Computed values

YScO3 (space group Pnma), -1% uniaxial strain along [001]
functional: evGW0@r²SCAN
theoretical smallest direct gap: 7.318 eV
median energy of the optical transitions: 11.32 eV

Tl2Se5 (space group C2/m)
functional: HSE06
theoretical smallest direct gap: 1.044 eV

In5GaP4Sb2 (space group Pmm2)
functional: r2SCAN
theoretical smallest direct gap: 0.209 eV

RbAgHgSe2 (space group I-4m2)
functional: mBEEF
theoretical smallest direct gap: 0.591 eV

ordered PbHg₀.₅Zn₀.₅S₂ (space group R3m)
functional: HSE06
theoretical smallest direct gap: 1.983 eV

CsRbMgH₄ (space group Cmcm)
functional: HSE06
theoretical smallest direct gap: 4.335 eV

NaNbWO₆ (space group P4̄2₁m)
functional: GLLB-SC
theoretical smallest direct gap: 4.724 eV

aluminum vanadate (AlVO₄) (space group Cmcm)
functional: HSE06
theoretical smallest direct gap: 4.835 eV
hole mass (harmonic mean over directions): 1.844 m_e

In₄B₃P₇ (space group Imm2)
functional: PBE0
theoretical smallest direct gap: 1.846 eV

CdAl4As2P2S (space group Pm), +1.5% biaxial strain in the (001) plane, other dimensions held
functional: HSE06
theoretical smallest direct gap: 2.397 eV
energy relative to the unstrained cell: 5.540 meV/atom
mean in-plane stress, positive in tension: 2.680 GPa

lead dioxide (PbO₂) (space group I4₁/amd), biaxial ε∥ = +2%, (100) plane
functional: HSEsol
remark: doubtful
theoretical smallest direct gap: 1.312 eV

Ag₆SeO₆ (space group R3̄), biaxial ε∥ = +2%, (112̄0) plane
functional: r2SCAN
remark: doubtful: the gap is so narrow that the bands may be crossed or inverted
theoretical smallest direct gap: 0.586 eV